Simulation summary

1. Hf3Zr3ZnSb2 (space group No. 189): r2SCAN electric field gradient V_zz at Sb 2.21 ×10²¹ V/m², electric field gradient asymmetry η at the antimony nucleus 0.00, magnitude of the Sb quadrupole coupling constant 29.0 MHz, highest-frequency Sb NQR line 8.71 MHz
2. LuNiGa (space group No. 62): r2SCAN electric field gradient V_zz at Lu 6.73 ×10²¹ V/m², electric field gradient asymmetry η at the lutetium nucleus 0.90, magnitude of the Lu quadrupole coupling constant 568 MHz, highest-frequency Lu NQR line 111 MHz, electric field gradient V_zz at Ni 3.74 ×10²¹ V/m², electric field gradient asymmetry η at the nickel nucleus 0.55
3. TlAg2CrCl8 (space group P2/m): r2SCAN+U+rVV10 electric field gradient V_zz at Tl -18.6 ×10²¹ V/m², electric field gradient asymmetry η at the thallium nucleus 0.95, electric field gradient V_zz at Ag 4.42 ×10²¹ V/m², electric field gradient asymmetry η at the silver nucleus 0.97, electric field gradient V_zz at Cr -2.85 ×10²¹ V/m², electric field gradient asymmetry η at the chromium nucleus 0.11
4. Eu4N2HBr (space group No. 166): r2SCAN electric field gradient V_zz at N 0.68 ×10²¹ V/m², electric field gradient asymmetry η at the nitrogen nucleus 0.00, magnitude of the N quadrupole coupling constant 0.335 MHz, highest-frequency N NQR line 0.251 MHz, electric field gradient V_zz at H 0.02 ×10²¹ V/m², electric field gradient V_zz at Br 10.2 ×10²¹ V/m²
5. Rb2CrU2Se6 (space group No. 12): r2SCAN+rVV10 electric field gradient V_zz at Rb -5.35 ×10²¹ V/m², electric field gradient asymmetry η at the rubidium nucleus 0.16, magnitude of the Rb quadrupole coupling constant 17.3 MHz, highest-frequency Rb NQR line 8.66 MHz, electric field gradient V_zz at Cr -0.75 ×10²¹ V/m², electric field gradient asymmetry η at the chromium nucleus 0.05
6. LaRhIrSi2 (space group No. 119): r2SCAN electric field gradient V_zz at La -6.88 ×10²¹ V/m², electric field gradient asymmetry η at the lanthanum nucleus 0.00, magnitude of the La quadrupole coupling constant 34.3 MHz, highest-frequency La NQR line 7.34 MHz, electric field gradient V_zz at Rh -4.12 ×10²¹ V/m², electric field gradient asymmetry η at the rhodium nucleus 0.00
7. C16H20N2OS (space group No. 2): r2SCAN+rVV10 electric field gradient V_zz at O -12.7 ×10²¹ V/m², electric field gradient asymmetry η at the oxygen nucleus 0.70, magnitude of the O quadrupole coupling constant 7.85 MHz, highest-frequency O NQR line 2.18 MHz, electric field gradient V_zz at S -20.8 ×10²¹ V/m², electric field gradient asymmetry η at the sulfur nucleus 0.93
8. NdIr2 (space group Fd-3m): r2SCAN electric field gradient V_zz at Nd 0.00 ×10²¹ V/m²
9. Rb2TlFeO4 (space group No. 82): r2SCAN+U electric field gradient V_zz at Tl 17.4 ×10²¹ V/m², electric field gradient asymmetry η at the thallium nucleus 0.00, electric field gradient V_zz at Fe 3.86 ×10²¹ V/m², electric field gradient asymmetry η at the iron nucleus 0.00, electric field gradient V_zz at O 8.86 ×10²¹ V/m², electric field gradient asymmetry η at the oxygen nucleus 0.19
10. TiCuSi (space group No. 62): r2SCAN electric field gradient V_zz at Ti -1.90 ×10²¹ V/m², electric field gradient asymmetry η at the titanium nucleus 0.50, magnitude of the Ti quadrupole coupling constant 11.4 MHz, highest-frequency Ti NQR line 2.38 MHz, electric field gradient V_zz at Cu 1.03 ×10²¹ V/m², electric field gradient asymmetry η at the copper nucleus 0.96
11. C22H20F12HgN4P2 (space group No. 2): r2SCAN+rVV10 electric field gradient V_zz at P -0.56 ×10²¹ V/m², electric field gradient asymmetry η at the phosphorus nucleus 0.85
12. Mg14NiZn (space group No. 187): r2SCAN electric field gradient V_zz at Ni 0.66 ×10²¹ V/m², electric field gradient asymmetry η at the nickel nucleus 0.00, magnitude of the Ni quadrupole coupling constant 2.60 MHz, highest-frequency Ni NQR line 1.30 MHz, electric field gradient V_zz at Zn -1.13 ×10²¹ V/m², electric field gradient asymmetry η at the zinc nucleus 0.00